First-principles data

ordered CsK$_{0.5}$Rb$_{0.5}$TeSe$_{2}$ (Cm) / HSE06 / avg. NN distance (Te) 2.545 Å / avg. NN distance (Se) 2.545 Å
ordered Ag$_{2}$Te$_{1.5}$Se$_{0.5}$S (Cm) / r²SCAN / avg. NN distance (Te) 2.477 Å / avg. NN distance (Se) 2.567 Å